Calculated properties

* initially bare diamond(100), with symmetric dimers (2×1), after adsorbing 23.7 O per nm², 1.01 nm² cell: r²SCAN+rVV10 (remark: a rebuilt layer, which a real surface needn't reach; r2SCAN+rVV10's magnetism here may be an artefact) average Bader charge, before surface modification, on surface C atoms that receive 1 added O 0.00 e, Q_Bader (mean, after modification) of surface C bonded to 1 added O 0.71 e, d_bb(C–C), mean over intact back bonds, before modification, surface C bonded to 1 added O 1.520 angstrom, mean d(C–C) of intact back bonds, post-modification, surface C with 1 added O 1.542 angstrom
* gas-phase reaction Al(CH3CH(CH2)CH3)2I → Al(CH3CH(CH2)CH3)(CH3CHCH2)I + CH3: PBE0-D3(BJ) (remark: not checked against measurements) molar reaction enthalpy at 298 K 308.9 kJ/mol, ΔS at 298 K and 1 bar 173 J/(mol K)
* pristine platinum (111) surface, one impact of a neutral 14.3 eV Xe atom, 45° off normal, 0 K slab, initial line of flight 1.30 and 0.93 Å from two Pt atoms of the top layer, depth z positive into the slab from the outermost host atom: r²SCAN molecular dynamics (remark: one trajectory, not a mean) kinetic energy (KE) of the bombarding particle after 89.9 fs 7.62 eV, kinetic energy (KE) of the bombarding particle after 131.4 fs 6.74 eV, kinetic energy (KE) of the bombarding particle after 171.6 fs 7.54 eV, kinetic energy (KE) of the bombarding particle after 229.9 fs 7.60 eV, kinetic energy (KE) of the bombarding particle after 268.9 fs 7.54 eV
* hydroxylated monoclinic ZrO2(-111), with 4.5 bridging OH per nm², reaction O-H* + MoCp2H2 → O-MoH2(C5H5)* + CpH (MoCp2H2 = bis(cyclopentadienyl)dihydridomolybdenum), 1.33 nm² cell, gas at 10 Pa: transition-state theory on r²SCAN+rVV10 (remark: this method missed its lab check on sticking probabilities; includes a rearrangement of the surface) log10 of the net turnover frequency in s⁻¹ at 150 °C, neglecting competing reactions -6.9, log10 of the net turnover frequency in s⁻¹ at 250 °C, neglecting competing reactions -5.7, log10 of the net turnover frequency in s⁻¹ at 350 °C, neglecting competing reactions -4.9, log10 of the net turnover frequency in s⁻¹ at 450 °C, neglecting competing reactions -4.3
* clean NiAl(110), N atom (bonded to 2 Ni and 3 Al of the surface) of reacted NF3 (split into N (on Al and Ni) and 3 × F (on Al)), 1.08 nm⁻² coverage: r²SCAN ΔSCF on r²SCAN+rVV10 geometries (remark: its lab check passed, but had no case like this; other products may be lower) N 1s core-level binding energy relative to E_F (calibrated against one experimental peak) 396.51 eV
* O vacancy holding one H in amorphous In-Zn oxide (In:Zn = 1:2), defect charge -1, H bridging two Zn at 1.64 and 1.73 Å, H to nearest O 2.56 Å: DFT (r2SCAN) (remark: a learned potential made the glass; this method's wavenumbers just missed their lab check) highest harmonic wavenumber of H 1504 cm⁻¹, Bader charge of the hydrogen atom -0.42 e
* substitutional yttrium at the Hf site in the 180° polarization domain wall lying on (100) in Pca2_1 Hf₀.₅Zr₀.₅O₂, tetragonal pattern unchanged across the wall, polar layers unshifted, cations ordered in alternating planes ⊥ c, charge q = -1, defect position (0, 0, 0) in nonpolar parent-cell coordinates, wall area 51 Å²/defect: r²SCAN on r²SCAN+rVV10 geometries (remark: not checked against measurements; the two domains differ here, though by symmetry they shouldn't; uncorrected for its images' field, which can attract the wall) magnitude of the defect energy difference between the two domains 0.035 eV
* diamond cubic Si, C–H complex (Cᵢ–Hᵢ), charge 0, spin 1/2, about C1 symmetry, nucleus: Si with 4 Si at 2.36 to 2.43 Å, 5.69 Å from the atom with the most spin: r²SCAN on HSE06 geometries (remark: the isotropic part lacks core polarization) A_iso(²⁹Si) -74.3 MHz, ²⁹Si anisotropic hyperfine parameter b (with A∥ = a + 2b) -4.91 MHz
* polar orthorhombic (Pca21) ZrO2 with In on 3.12% of the cation sites and Nb on 3.12% of the cation sites, stress-free, one quasi-random Zr30InNbO64 cell, uniform polarization reversal through the tetragonal structure: r²SCAN+rVV10 average anion displacement during polarization switching, measured against the cations 0.573 angstrom, effective anion charge averaged over the switching path -1.97 e
* AlN(0001) fully covered by NH₂ and NH₃ in a 3:1 ratio, one per top Al site, dicarbonyl(cyclopentadienyl)(ethyl)ruthenium adsorbed, 1.00 nm² surface unit cell: r²SCAN+rVV10 (remark: the polar slab has an unscreened field) shortest distance from the molecule's O to the surface's H 2.48 angstrom, Q_Bader(adsorbate) -0.03 e
* clean (110) surface of tungsten, tetrakis(dimethylamido)molybdenum adsorbed on a full inhibitor layer of acetic acid (bound by AcOH → C2H3O2* + ½ H2; 7.4 per nm²), A = 1.48 nm², P = 10 Pa: transition-state theory on rev-vdW-DF2//r²SCAN+rVV10 (remark: not checked against measurements; with estimated vibrations) base-10 logarithm of the equilibrium fractional coverage of the intact adsorbate at 250 °C, without reactions -11.0
* clean (0001) surface of ruthenium, MoO2Cl2 adsorbed on a full inhibitor layer of aniline (bound by aniline → C6H6N* + ½ H2; 1.9 per nm²), less one molecule per cell,, 1.57 nm² surface unit cell: transition-state theory on r²SCAN+rVV10 (remark: not checked against measurements; with estimated vibrations) Arrhenius activation energy for molecular desorption (400 °C) 2.99 eV, log10 of the pre-exponential for desorption of the adsorbed molecule without reaction, in s⁻¹, at 400 °C 17.4, log10 k_des (k_des in s⁻¹) for desorption of the intact molecule at 250 °C -11.4, log10 k_des (k_des in s⁻¹) for desorption of the intact molecule at 400 °C -5.0, log10 k_des (k_des in s⁻¹) for desorption of the intact molecule at 550 °C -0.9
* a-Si₃N₄ surface bearing 4.3 NH₂ groups and 4.3 NH groups per nm², reaction MeSH → SMe* + H* (by S-H scission, opening one of the surface's Si-N bonds; MeSH = methanethiol), A = 1.16 nm², P = 10 Pa: transition-state theory on ωB97M-V//r²SCAN+rVV10 (remark: r2SCAN+rVV10 missed its lab check on sticking probabilities; its edge-sharing tetrahedra may be unusually reactive; one patch of a glass that a learned potential made; the slab has a lower form; with estimated vibrations) E_a(from adsorbed state, 250 °C) in the Arrhenius rate law 0.78 eV, decadic logarithm of the rate coefficient in s⁻¹ for reaction out of the adsorbed state at 250 °C 5.6, log10 of the backward rate constant (s⁻¹) at 250 °C 6.8, base-10 logarithm of the per-site forward rate in s⁻¹ at 250 °C, assuming no reverse reaction -1.3
* TiSi₂(001) (Strukturbericht C54, clean surface), surface Ti atom (bonded to 9 Si, and to N of the adsorbate; 2.1 Å below the adsorbate-free surface's top heavy atom) beside reacted NF3 (split into N (on Si and Ti), F (on Si) and 2 × F (on Ti)), 0.64 nm⁻² coverage: RPBE ΔSCF on r²SCAN+rVV10 geometries (remark: its lab check passed, but had no case like this; the thin slab distorts; the surface is metastable, as it has a lower form; its calibration, in a metal, may not carry over; other products may be lower) Ti 2p3/2 core-level binding energy relative to E_F (calibrated against one experimental peak) 453.68 eV
* non-crystalline In–Ga–Zn oxide with [In]:[Ga]:[Zn] = 2:2:1, Ga atom (bonded to 4 O; 2.49 Å from the defect) at interstitial H (charge -1; as H on metal; nearest metals In at 1.7 Å, Ga at 2.5 Å, Ga at 2.6 Å, Zn at 3.2 Å and Ga at 3.3 Å): HSE06 on r²SCAN geometries (remark: such values missed their lab check; a learned potential made the glass; usually not the lowest form at this charge; includes a lasting rearrangement of the glass) quadrupole interaction constant C_Q of the ⁷¹Ga nucleus 16.9 MHz
* clean TiN(100), surface Ti atom (bonded to 5 N, and to Si of the adsorbate; 0.1 Å below the adsorbate-free surface's top heavy atom) beside intact adsorbed Si2Cl6, 0.86 nm⁻² coverage: PBEsol ΔSCF on r²SCAN+rVV10 geometries (remark: its lab check passed, but had no case like this; partly dissociated, with a bond stretched by over 18%) binding energy offset of the titanium 2p3/2 photoemission peak from the substrate's own peak -0.13 eV